Computed values

PET-OMat-S (machine-learned potential) gives AlGa2Si3P3 in Cm a speed of sound (longitudinal, polycrystalline) of 7.013 km s⁻¹, a polycrystalline shear wave velocity of 4.138 km s⁻¹ and a Debye temperature derived from elastic moduli of 496.7 K.
MACE-MPA-0 (machine-learned potential) predicts that VMn2Co in Fm-3m has a speed of sound (longitudinal, polycrystalline) of 4.848 km s⁻¹, a polycrystalline shear wave velocity of 2.876 km s⁻¹ and a Debye temperature derived from elastic moduli of 415.9 K.
PET-OMat-S (machine-learned potential) gives VMo3 in Fm-3m a speed of sound (longitudinal, polycrystalline) of 6.225 km s⁻¹, a polycrystalline shear wave velocity of 3.153 km s⁻¹ and a Debye temperature derived from elastic moduli of 425.3 K.
DFT-PBEsol predicts that Pt6Al5In3Si in R3 has a speed of sound (longitudinal, polycrystalline) of 4.673 km s⁻¹, a polycrystalline shear wave velocity of 2.394 km s⁻¹ and a Debye temperature derived from elastic moduli of 310.3 K.
GFN1-xTB (tight binding) gives AlGa4NP4 in Cm a speed of sound (longitudinal, polycrystalline) of 5.829 km s⁻¹, a polycrystalline shear wave velocity of 3.305 km s⁻¹ and a Debye temperature derived from elastic moduli of 401.6 K.
DFT-PBEsol predicts that Zr5Ti3Pd2Au2 in Imm2 has a speed of sound (longitudinal, polycrystalline) of 4.606 km s⁻¹, a polycrystalline shear wave velocity of 2.117 km s⁻¹ and a Debye temperature derived from elastic moduli of 268.1 K.
DFT (r2SCAN) predicts that cubic antiperovskite Ca3GeO in Pm-3m has a speed of sound (longitudinal, polycrystalline) of 6.464 km s⁻¹, a polycrystalline shear wave velocity of 4.090 km s⁻¹ and a Debye temperature derived from elastic moduli of 485.8 K.
PET-OMAD-S (machine-learned potential) predicts that TaW2Mo in Fm-3m has a speed of sound (longitudinal, polycrystalline) of 4.807 km s⁻¹, a polycrystalline shear wave velocity of 2.383 km s⁻¹ and a Debye temperature derived from elastic moduli of 316.0 K.
DFT-PBEsol predicts that antiperovskite Sr3NSb in Pm-3m has a speed of sound (longitudinal, polycrystalline) of 4.655 km s⁻¹, a polycrystalline shear wave velocity of 2.912 km s⁻¹ and a Debye temperature derived from elastic moduli of 317.6 K.
DFT-PBEsol gives Na2Li2V4SeS7 in Cm a speed of sound (longitudinal, polycrystalline) of 6.389 km s⁻¹, a polycrystalline shear wave velocity of 3.829 km s⁻¹ and a Debye temperature derived from elastic moduli of 508.9 K.
DFT-PBEsol gives Hf2Co4Ga3 in C2/m a speed of sound (longitudinal, polycrystalline) of 4.877 km s⁻¹, a polycrystalline shear wave velocity of 2.532 km s⁻¹ and a Debye temperature derived from elastic moduli of 353.4 K.
DFT-PBEsol predicts that MgZn2HgSSe3 in Pm has a speed of sound (longitudinal, polycrystalline) of 3.979 km s⁻¹, a polycrystalline shear wave velocity of 1.934 km s⁻¹ and a Debye temperature derived from elastic moduli of 224.4 K.